Simulation summary

PBEsol gives Co4SiGe3 (Pm) a heat of formation of -0.4 eV per atom.
PET-OMat-S (machine-learned potential) gives MoReSe4 (P-6m2) (remark: doubtful: it includes the strain energy of another functional's geometry) a heat of formation of -0.4 eV per atom.